{"formula": "wet-etch step in which water, helped by H3PO4, breaks the Si-Si bond of SiHF-Si on an edge of a ten-atom silicon cluster terminated by H (cluster model of the (100) Si face)", "case": "3 additional explicit water molecules, 1 M etchant, associative mechanism", "xc": "ωB97M-V/SMD//B3LYP-D4", "remark": "this method missed its lab check", "E_el(product complex) − E_el(separated reactants) [kJ mol⁻¹]": -108.3}
{"formula": "single Hf atom on freestanding monolayer 1H-MoSe2 with one Mo and its six coordinating Se atoms removed", "xc": "HSE06+rVV10 on r2SCAN+rVV10 geometries", "remark": "not checked against measurements; the empty opening is metastable; a trap on the path costs more to leave; leaving the opening costs more; this method shows no barrier at that structure", "penetration barrier through the sheet from the landing site [eV]": -0.08}
{"formula": "interstitial C near the interface of SiO2 on 4H-SiC(1-100)", "case": "1.0 Å into the amorphous SiO2 from interface 2, bonded to 1 C + 1 O at charge +2, bonded to 1 C + 1 O + 1 Si at charge -2", "xc": "HSE06", "remark": "one site in one model", "integrated spin density in charge state -2 [μB]": 0.00, "d_min of the C atom (bond to O, q = -2) [Å]": 1.393, "Q(C) from IAO analysis, charge state -2 [e]": -0.41}
{"formula": "hydroxylated monoclinic HfO2(001), with 7.6 bridging OH per nm², then modified (OH replaced by Cl: 0.9 per nm²)", "case": "recoil ejection of HfCl from the surface, HfCl kicked as a unit along the outward surface normal, shared ligands included, bound by 5 Hf-O and 1 Cl-Hf bonds, Hf 1.80 Å below the topmost atom, 1.06 nm² supercell, T = 0 K", "xc": "r²SCAN", "remark": "not checked against measurements", "neutral HfCl removal energy at frozen geometry [eV]": 20.12}
{"formula": "free-standing TiO2(001) thin film (rutile, P42/mnm, 10 cation layers)", "case": "p(2×2), 2 × (3 O → 2 N) per face per 84 Å² cell", "xc": "r2SCAN on r2SCAN+rVV10 geometries", "remark": "not checked against measurements; these methods wrongly put other TiO2 phases below rutile", "ΔE_f with respect to the bulk rutile (P42/mnm) phase and free NH3 and H2O at 0 K [meV per cation]": 861.2}
{"formula": "amorphous In-Ga-Zn oxide (In:Ga:Zn = 3:1:1)", "case": "O atom (bonded to 3 In; 3.96 Å from the defect) at interstitial H (charge -1; as H on metal; nearest metals In at 1.9 Å, In at 2.0 Å, Zn at 2.7 Å, Ga at 2.9 Å and In at 3.4 Å)", "xc": "r²SCAN", "remark": "not checked against measurements; a learned potential made the glass; usually not the lowest form at this charge; without the cell's charged background, about 0.2 eV higher per unit of positive charge; with the core hole its sign may differ", "initial-state O 1s core-level shift (CLS) from the mean O binding energy in the defect-free film [eV]": -0.35, "change in the atom's initial-state O 1s binding energy on introducing the defect [eV]": -0.04}
{"formula": "MoOF4* + Zn* → MoOF3* + ZnF* over Mo(110) at an Zn precoverage of 14.3 per nm²", "case": "slab cell with a surface area of 1.12 nm²", "xc": "harmonic transition-state theory on rev-vdW-DF2", "remark": "this method missed its lab check on clean surfaces' barriers; the barrier may be too low, as DFT didn't follow the whole path; DFT didn't follow the whole path; may be too fast, as any rise to the separated fragments isn't counted", "log10 of the forward rate constant in site⁻¹ s⁻¹ at 200 °C and unit coverages": 12.1, "log10 of the forward rate constant in site⁻¹ s⁻¹ at 300 °C and unit coverages": 12.2, "log10 of the forward rate constant in site⁻¹ s⁻¹ at 400 °C and unit coverages": 12.3}
{"formula": "first transition state in the aqueous cleavage of the Si-O bond of Si(OH)2-O in the ring Si(OH)2O(SiH2O)4 (a cluster model of SiO2) by HO2⁻ (keeping its O-O bond)", "case": "3 further explicit waters, etchant at 1 mol/L, associative path; at this point: Si-O forms", "xc": "B3LYP-D4/C-PCM", "Si–O_LG distance (LG: leaving group) [Å]": 1.649, "magnitude of the imaginary frequency ν‡ [cm-1]": 131, "bond-forming Si–O distance [Å]": 2.369, "angle between the incoming and leaving groups at the reaction center [°]": 82}
{"formula": "1T-HfS2", "sg": "No. 164", "case": "La(Hf) center", "xc": "r2SCAN+rVV10 with HSE06 band edges", "remark": "not converged with the cell's size; a charge may not be stable; less sure for a partly filled d or f shell; this method missed its lab check", "ε(1-/3+) − E_v [eV]": 0.18}
{"formula": "reaction dmap* → CH3N(CH3)CH2C(CH3)O* + H* on Al/Ni-terminated NiAl(110) precovered with 2.4 dmap per nm²", "case": "1.64 nm² cell, dmap: 1-dimethylamino-2-propoxide", "xc": "rev-vdW-DF2", "remark": "the layer has a lower arrangement that the search missed; the layer rearranges into a higher form than its reference, and a lower one may exist", "TS C···H distance (bond cleavage) [Å]": 1.65, "ν‡ (magnitude of the imaginary frequency, fixed slab) [cm-1]": 806, "transition-state net Bader charge of the adsorbate [e]": -1.15, "E_ZPE(TS) − E_ZPE(IS) [eV]": -0.13}
{"formula": "the reaction TaI5* → TaI4* + I* on Si-terminated TaSi2(10-12) precovered with 7.9 Cl per nm²", "case": "1.53 nm² cell", "xc": "optB88-vdW//rev-vdW-DF2", "remark": "the same calculation in rev-vdW-DF2 missed its lab check on clean surfaces' barriers; the surface itself rearranges; counts from the reactant's rearranged layer; the top may be too high, as its layer is in a higher form than the reactant's; may include a further rebuilding of the surface; the clean surface was searched harder than the layer; only an estimate, as no saddle converged; it binds differently on the clean surface; the clean surface's value is doubtful", "coverage-induced shift of the transition-state energy from its clean-surface value, both relative to the gas phase [eV]": 2.52}
{"formula": "Ir(111)-(2×2) with 0.25 ML of O in fcc sites", "case": "Cl atom (bonded to Ir of the surface) of reacted SOCl2 (split into ClOS (on Ir and O) and Cl (on Ir)), θ = 0.98 nm⁻²", "xc": "PBEsol ΔSCF on r2SCAN+rVV10 geometries", "remark": "other products may be lower", "binding energy of the Cl 2p3/2 photoemission line (zero at the Fermi level, calibrated using one measured line) [eV]": 197.69}
{"formula": "amorphous In-Ga oxide (In:Ga = 1:1)", "case": "O atom (bonded to 3 In; 3.23 Å from the defect) at an O vacancy holding one H (charge -1; as H on metal; the missing O was bonded to 3 In and 1 Ga; nearest metals Ga at 1.9 Å, In at 2.4 Å, In at 2.6 Å, In at 2.7 Å and In at 3.1 Å)", "xc": "LAK on r2SCAN geometries", "remark": "such values missed their lab check; a learned potential made the glass; it may ionize in a larger cell; metals trap two of the electrons, and in HSE06 such forms are almost never as stable as charge +1; includes a lasting rearrangement of the glass", "C_Q (e²qQ/h) of ¹⁷O [MHz]": 4.32}
{"formula": "ordered Hf0.5Zr0.5O2", "sg": "No. 7", "case": "C(O)-Ti(Hf) complex, orthorhombic (polar), (001) planes occupied alternately by Hf and Zr, defect charge +2, O site with CN = 3, C1 local symmetry", "xc": "r²SCAN", "mean C–O distance (defect C to 2 O neighbours) [Å]": 1.467, "net μ_spin [μB]": 0}
{"formula": "monoclinic ZrO2", "sg": "No. 14", "case": "Si(Zr)-Va(O) complex, charge +1, spin 1/2, on the O site with 3 Zr at a mean 2.09 Å, about C1 symmetry, nucleus: Zr with 6 O at 2.04 to 2.35 Å, 3.82 Å from the atom with the most spin", "xc": "PBEsol on HSE06 geometries", "remark": "hardly checked against measurements for such a metal; this charge is never the stable one; the orbital term is left out, and may be large; the isotropic part lacks core polarization", "axial hyperfine parameter b of ⁹¹Zr (defined by A∥ = a + 2b) [MHz]": -12.6}
{"formula": "near-interface H interstitial in GeO2/Ge(110)", "case": "d = 7.7 Å into Ge, interface 1, q = +1: bonded to 2 Ge, q = -1: bonded to 1 Ge, E_F at VBM of Ge, referenced to H2 molecules", "xc": "HSE06", "remark": "one site in one model; its depth differs with its charge; not checked against measurements", "E^f (q = -1) [eV]": 1.96}